Calculated properties

| compound | space group | case | method | remark | smallest-magnitude principal value of the ⁶¹Ni hyperfine tensor [MHz] | intermediate-magnitude principal value of the ⁶¹Ni hyperfine tensor [MHz] | principal component of A(⁶¹Ni) with the largest absolute value [MHz] | core-polarisation contribution to a_iso(⁶¹Ni) [MHz] |
|---|---|---|---|---|---|---|---|---|
| 4H-SiC | P6₃mc | Niᵢ, 4H polytype, charge +1, spin 1/2, about Cs symmetry, nucleus: Ni with 4 C at 1.90 to 2.07 Å and 6 Si at 2.22 to 2.37 Å, part of the defect and with the most spin | HSE | transition-metal guests' couplings missed their lab check; much of the isotropic part may be the PAW potential's error; the orbital term is left out, and may be large | -15.2 | -22.4 | 166 | 58.2 |
| monoclinic HfO₂ | - | Ni_Hf, charge +1, spin 1/2, about C1 symmetry, nucleus: Ni with 6 O at 1.84 to 2.06 Å, part of the defect, 1.95 Å from the atom with the most spin | HSE | transition-metal guests' couplings missed their lab check; a lower, rearranged state exists; the ground state is unsure; much of the isotropic part may be the PAW potential's error; the orbital term is left out, and may be large | 14.8 | 17.9 | 18.6 | -4.46 |